Compound; Space group; System; Functional; Remark; Result
GeSc2Sb2Te7; P3m1; -; DFT (LDA); doubtful: the gap is so narrow that the bands may be inverted; directionally averaged hole effective mass (harmonic mean) 0.189 mₑ
InGa5N4As2; Cm; uniaxial [010] strain of +3%, laterally clamped; DFT-PBEsol; -; "E_strained − E_unstrained 8.252 meV per atom; longitudinal stress in uniaxial tension (+) or compression (−) 5.834 GPa"
GeSi2C3; P3m1; -; rev-vdW-DF2; -; "cell length a 2.783 Å; c lattice constant 10.40 Å; ρ 3.924 g/cm3; average nearest-neighbor distance 1.828 Å"
tetragonal strontium hafnate; -; -; DFT-PBEsol; doubtful; c lattice constant 8.250 Å